Calculated properties

- LaSbO4 in C2/c: DFT (PBEsol) G_VRH 62.84 GPa, Hill Young's modulus EH 162.8 GPa, Voigt-Reuss-Hill Poisson ratio ν_VRH 0.295, polycrystalline longitudinal sound velocity 5.765 km s⁻¹, transverse wave speed cT in a polycrystalline solid 3.107 km s⁻¹
- Cd4Cu in I4/mmm: DFT-LDA near-Fermi-level density of states (DOS, window half-width ≈ 0.2 eV) 0.352 states/eV per atom
- Li4AuNI2 in Immm: DFT (PBEsol) volume per atom 20.6 A^3/atom
- Cd3ZnTe4 in Pmm2: PET-MAD-S 1.6 (machine-learned potential) G_VRH 15.00 GPa, Hill Young's modulus EH 39.97 GPa, Voigt-Reuss-Hill Poisson ratio ν_VRH 0.333, polycrystalline longitudinal sound velocity 3.245 km s⁻¹, transverse wave speed cT in a polycrystalline solid 1.626 km s⁻¹, θD^el 168.6 K